First-principles data

Si dangling bond (backed by three N) with added O near the interface of SiO2 on Si3N4, d_int = 2.0 Å (in a-Si₃N₄, from interface #1) / HISS (remark: one site in one model; shallow levels aren't counted; a lower structure may be missing; the defect moves or rebonds away from this site) / stable charge with the Fermi level at the VBM of amorphous Si3N4: 0.00 e / stable charge with the Fermi level at the CBM of amorphous Si3N4: -1 e